DFT results

[r2SCAN on HSE06 geometries] wurtzite GaN in P63mc, Cd on Ga's site next to Fe on Ga's site, charge 0, spin 2, about C1 symmetry, nucleus: Ga with 4 N at 1.93 to 1.96 Å, 3.23 Å from the atom with the most spin: CQ(⁶⁹Ga) = 13.9 MHz, integrated spin magnetization in the atom's Voronoi volume = 0.017 electrons
[HSE] β-Ga2O3 in C2/m, No. 12, Cd_Ga center, charge +1, spin 1, on the Ga site with 6 O at a mean 2.00 Å, about Cs symmetry, nucleus: Ga with 6 O at 1.93 to 2.04 Å, 2.01 Å from the atom with the most spin, mean of 2 alike: CQ(⁶⁹Ga) = 10.1 MHz, quadrupolar asymmetry parameter ηQ = 0.20, integrated spin magnetization in the atom's Voronoi volume = -0.005 electrons, s-projected spin magnetization within the atom's PAW sphere = -0.003 electrons, Np↑ − Np↓ in the atom's PAW sphere = -0.004 electrons, Nd↑ − Nd↓ in the atom's PAW sphere = 0.001 electrons